crystal & case & method & remark & result \\
\hline
2H-MoS$_{2}$:Re (P63/mmc, [Re] = 7.7×10²⁰ cm⁻³, 4.17% of Mo sites) & bulk layered crystal, periodic array of neutral dopants, at the undoped r2SCAN+rVV10 lattice, no spin-orbit coupling & r2SCAN on r2SCAN+rVV10 geometries & the same calculation in HSE06 missed its lab check & optical effective mass along c (undoped host with as many electrons in rigid bands) 0.944 m_e; optical effective mass perpendicular to c (undoped host with as many electrons in rigid bands) 0.632 m_e \\
GaAlAs2 (P-4m2) with Se on 3.12% of the As sites (6.8×10²⁰ cm⁻³) & ordered alloy, periodic array of neutral dopants, at the undoped r2SCAN lattice, no spin-orbit coupling & HSE06 on r2SCAN geometries & this method missed its lab check & optical effective mass along c (undoped host with as many electrons in rigid bands) 0.368 m_e; optical effective mass perpendicular to c (undoped host with as many electrons in rigid bands) 0.307 m_e \\
2H-MoTe$_{2}$:V (P63/mmc, 12.5% Mo-site substitution, [V] = 1.6×10²¹ cm⁻³) & bulk layered crystal, periodic array of neutral dopants, at the undoped r2SCAN+rVV10 lattice, no spin-orbit coupling & r2SCAN on r2SCAN+rVV10 geometries & the same calculation in HSE06 missed its lab check & optical effective mass along c (undoped host with as many holes in rigid bands) 2.82 m_e; optical effective mass perpendicular to c (undoped host with as many holes in rigid bands) 1.14 m_e \\
2H-MoTe2 (P63/mmc) with I on 1% of the Te sites (2.6×10²⁰ cm⁻³) & bulk layered crystal, periodic array of neutral dopants, at the undoped r2SCAN+rVV10 lattice, no spin-orbit coupling & r2SCAN on r2SCAN+rVV10 geometries & the same calculation in HSE06 missed its lab check & optical effective mass along c (undoped host with as many electrons in rigid bands) 0.551 m_e; optical effective mass perpendicular to c (undoped host with as many electrons in rigid bands) 0.579 m_e \\
P-4m2 phase of InAlP$_{2}$ with silicon substituted for 6.25% of its indium atoms (6.8×10²⁰ dopants per cm³) & ordered alloy, periodic array of neutral dopants, at the undoped r2SCAN lattice, no spin-orbit coupling & TASK on r2SCAN geometries & the same calculation in HSE06 missed its lab check & optical effective mass along c (undoped host with as many electrons in rigid bands) 0.373 m_e; optical effective mass perpendicular to c (undoped host with as many electrons in rigid bands) 0.539 m_e \\
wurtzite CdS (P6₃mc) in which 2.78% of the Cd sites hold Al, a dopant density of 5.5×10²⁰ cm⁻³ & periodic array of neutral dopants, at the undoped r2SCAN+rVV10 lattice, no spin-orbit coupling & LAK on r2SCAN geometries & the same calculation in HSE06 missed its lab check & optical effective mass along c (undoped host with as many electrons in rigid bands) 0.364 m_e; optical effective mass perpendicular to c (undoped host with as many electrons in rigid bands) 0.393 m_e \\
P-4m2 phase of Si$_{3}$Ge with antimony substituted for 1.56% of its germanium atoms (1.9×10²⁰ dopants per cm³) & ordered alloy, periodic array of neutral dopants, at the undoped r2SCAN lattice, no spin-orbit coupling & r2SCAN meta-GGA & the same calculation in HSE06 missed its lab check & optical effective mass along c (undoped host with as many electrons in rigid bands) 0.311 m_e; optical effective mass perpendicular to c (undoped host with as many electrons in rigid bands) 0.581 m_e \\
Zn2SnO4 (P4122) with Ta on 6.25% of the Sn sites (7.7×10²⁰ cm⁻³) & periodic array of neutral dopants, at the undoped r2SCAN lattice, no spin-orbit coupling & r2SCAN meta-GGA & the same calculation in HSE06 missed its lab check & optical effective mass along c (undoped host with as many electrons in rigid bands) 0.403 m_e; optical effective mass perpendicular to c (undoped host with as many electrons in rigid bands) 0.397 m_e \\
2H-MoTe2 (P63/mmc) with V on 2% of the Mo sites (2.6×10²⁰ cm⁻³) & bulk layered crystal, periodic array of neutral dopants, at the undoped r2SCAN+rVV10 lattice, no spin-orbit coupling & LAK on r2SCAN+rVV10 geometries & the same calculation in HSE06 missed its lab check & optical effective mass along c (undoped host with as many holes in rigid bands) 1.71 m_e; optical effective mass perpendicular to c (undoped host with as many holes in rigid bands) 0.971 m_e \\
tin-doped P6₃mc InN with 2.78% substitution on the indium sublattice (8.9×10²⁰ dopant atoms/cm³) & periodic array of neutral dopants, at the undoped r2SCAN lattice, no spin-orbit coupling & TASK on r2SCAN geometries & the same calculation in HSE06 missed its lab check & optical effective mass along c (undoped host with as many electrons in rigid bands) 0.367 m_e; optical effective mass perpendicular to c (undoped host with as many electrons in rigid bands) 0.403 m_e \\
Tl-doped Si$_{3}$Ge (P-4m2, 1.5×10²¹ cm⁻³, 4.17% of Si sites substituted) & ordered alloy, periodic array of neutral dopants, site beside 2 Si and 2 Ge, at the undoped r2SCAN lattice, site symmetry mm2, no spin-orbit coupling & TASK on r2SCAN geometries & the same calculation in HSE06 missed its lab check; another form is close in energy, and other methods may prefer it & optical effective mass along c (undoped host with as many holes in rigid bands) 0.344 m_e; optical effective mass perpendicular to c (undoped host with as many holes in rigid bands) 0.343 m_e \\
Zn2SnO4 (P4122) with Ce on 3.12% of the Zn sites (7.7×10²⁰ cm⁻³) & periodic array of neutral dopants, site beside 4 O, at the undoped r2SCAN lattice, no spin-orbit coupling & r2SCAN meta-GGA & the same calculation in HSE06 missed its lab check; the relaxation didn't fully converge & optical effective mass along c (undoped host with as many electrons in rigid bands) 0.403 m_e; optical effective mass perpendicular to c (undoped host with as many electrons in rigid bands) 0.397 m_e \\
2H-MoTe$_{2}$:Nb (P63/mmc, [Nb] = 2.6×10²⁰ cm⁻³, 2% of Mo sites) & bulk layered crystal, periodic array of neutral dopants, at the undoped r2SCAN+rVV10 lattice, no spin-orbit coupling & r2SCAN on r2SCAN+rVV10 geometries & the same calculation in HSE06 missed its lab check & optical effective mass along c (undoped host with as many holes in rigid bands) 1.85 m_e; optical effective mass perpendicular to c (undoped host with as many holes in rigid bands) 1.14 m_e \\
InGaZnO4 (R3m) with Ta on 11.1% of the Zn sites (1.4×10²¹ cm⁻³) & crystal with Ga and Zn in separate layers, periodic array of neutral dopants, at the undoped r2SCAN lattice, site symmetry m, no spin-orbit coupling & LAK on r2SCAN geometries & the same calculation in HSE06 missed its lab check; another form is close in energy, and other methods may prefer it & optical effective mass along c (undoped host with as many electrons in rigid bands) 0.957 m_e; optical effective mass perpendicular to c (undoped host with as many electrons in rigid bands) 0.535 m_e \\
ZnO (P63mc) with Ta on 1.39% of the Zn sites (5.9×10²⁰ cm⁻³) & periodic array of neutral dopants, at the undoped r2SCAN lattice, site symmetry 3m, no spin-orbit coupling & LAK on r2SCAN geometries & the same calculation in HSE06 missed its lab check; another form is close in energy, and other methods may prefer it & optical effective mass along c (undoped host with as many electrons in rigid bands) 0.389 m_e; optical effective mass perpendicular to c (undoped host with as many electrons in rigid bands) 0.403 m_e \\
2H-MoSe$_{2}$:Cl (P63/mmc, [Cl] = 5.0×10²⁰ cm⁻³, 1.56% of Se sites) & bulk layered crystal, periodic array of neutral dopants, at the undoped r2SCAN+rVV10 lattice, site symmetry 3m, no spin-orbit coupling & LAK on r2SCAN+rVV10 geometries & the same calculation in HSE06 missed its lab check; another form is close in energy, and other methods may prefer it & optical effective mass along c (undoped host with as many electrons in rigid bands) 0.600 m_e; optical effective mass perpendicular to c (undoped host with as many electrons in rigid bands) 0.708 m_e \\